Calculated properties

| Compound | Case | Functional | Remark | Initial-state O 1s core-level binding energy shift relative to the O average in the defect-free film [eV] | Initial-state ΔBE(O 1s) vs. the same atom without the defect [eV] |
|---|---|---|---|---|---|
| amorphous In-Ga-Zn oxide (In:Ga:Zn = 2:3:1) | O atom (bonded to 1 In and 2 Ga; 2.56 Å from the defect) at interstitial H (charge +1; as a hydroxyl; nearest metals Ga at 2.4 Å, In at 2.6 Å, In at 2.9 Å, Zn at 3.0 Å and Ga at 3.1 Å) | r²SCAN | not checked against measurements; a learned potential made the glass; includes a lasting rearrangement of the glass; without the cell's charged background, about 0.2 eV higher per unit of positive charge; with the core hole its sign may differ | 0.03 | 0.00 |
| amorphous InGaZnO4 (cooled at 3 K/ps) | O atom (bonded to 1 In and 2 Ga; 3.32 Å from the defect) at interstitial H (charge -1; as a hydroxyl; nearest metals Ga at 2.4 Å, Ga at 2.5 Å, Zn at 2.5 Å, Ga at 2.8 Å and In at 2.8 Å) | r²SCAN | not checked against measurements; a learned potential made the glass; the structure isn't a minimum in HSE06; metals trap two of the electrons, and in HSE06 such forms are almost never as stable as charge +1; includes a lasting rearrangement of the glass; without the cell's charged background, about 0.2 eV higher per unit of positive charge; with the core hole its sign may differ | -0.21 | 0.06 |